DFT (PBEsol) predicts that the W-Ti compound WTi (P2$_1$/m) has a mean distance from the Ti site to its 8 nearest neighbours of 2.746 Å.

DFT (PBEsol) gives the Ti-Nb-Mo compound TiNbMo$_2$ (P2/m) a mean distance from the Ti site to its 8 nearest neighbours of 2.742 Å.

DFT (PBEsol) gives monoclinic CaTiCd4Sb4 (No. 10) a mean distance from the Ti site to its 8 nearest neighbours of 3.041 Å.

DFT (PBEsol) predicts that the Nb-Ti-Re compound Nb$_2$TiRe (P2/m) has a mean distance from the Ti site to its 8 nearest neighbours of 2.772 Å.

DFT (PBE) gives the Ta-Ti-Mo compound TaTiMo$_2$ (P2/m) a mean distance from the Ti site to its 8 nearest neighbours of 2.774 Å.

r2SCAN meta-GGA gives LaTiTaNbO8 (P2) a mean distance from the Ti site to its 8 nearest neighbours of 2.393 Å.